{"formula": "ZrTiC2", "sg": "R-3m", "case": "Hf substituting for Zr, 1 in 7", "xc": "DFT (r2SCAN)", "D(E) averaged from about 0.4 eV below to about 0.4 eV above EF [states/eV per atom]": 0.144}
{"formula": "η-Fe2C(001) slab", "case": "4.2 Å thick film", "xc": "CHGNet 0.3.0 (machine-learned potential)", "surface energy per unit area [J m⁻²]": 1.93}
{"formula": "In3AlGa2Se3Te3", "case": "two-dimensional crystal", "xc": "r2SCAN+D3(BJ)", "remark": "doubtful", "electron affinity χ [eV]": 4.20}
{"formula": "Cu3Au-type PdCu3(111) slab", "case": "4.3 Å thick film", "xc": "DFT (PBE)", "D(E) averaged from about 0.2 eV below to about 0.2 eV above EF [states/eV per atom]": 0.445}